Simulation summary

compound & symmetry & system & functional & result \\
\hline
CaF2 & Pmc21 & - & PBEsol & structural energy difference relative to the Pnma form 148.1 meV per atom \\
ScGaAl2N4 & Pm & +1.6% biaxial strain in the (001) plane & PBE & atomic volume 12 Å^3/atom \\